- tungstenite (WS₂) (space group P6₃/mmc), Mg at an interstitial site: hybrid DFT (HSE06) nearest-neighbour Mg–S distance, charge state +2 2.48 angstrom, nearest-neighbour Mg–S distance, charge state +1 2.48 angstrom, nearest-neighbour Mg–S distance, charge state 0 2.47 angstrom
- CdI2-type HfS₂, Mg at an interstitial site: DD-RSH-CAM nearest-neighbour Mg–S distance, charge state +2 2.55 angstrom
- wurtzite CdS (space group P63mc), Mg on Cd's site: hybrid DFT (HSE06) nearest-neighbour Mg–S distance, charge state 0 2.45 angstrom, Mg displacement from the ideal lattice site, charge state 0 0.01 angstrom